Computed values

formula  space group  case  observed  theory  calculated bandgap [eV]
Se  C2221  +1% uniaxial strain along [100]  unstrained Se (P3121): band gap = 1.8 eV (0 K)  GW (G₀W₀@PBE)  1.50
AlInIr2Mg2Ti2  P-4m2  under biaxial strain of +1% in the (001) plane, other dimensions fixed  -  r2SCAN  0.88
Hg4MgSSe4  R3m  -  -  HSE06  0.30
C14H16N2O6  P-1  at 8 GPa  -  HSE06+D3(BJ)  2.20
CdCs4MgSn2  C2/m  -  -  HSE06  0.69
Cr2W5  C2/m  -2.4% biaxial strain in the (010) plane  -  PBEsol  0.00
Cd8Mg2S6Se3Te  Pm  at 2 gigapascals  -  r2SCAN  1.28
rhombohedral As2Te3  -  -  As2Te3 (C2/m): band gap = 1.0 eV (298 K)  HSE06+D3  0.40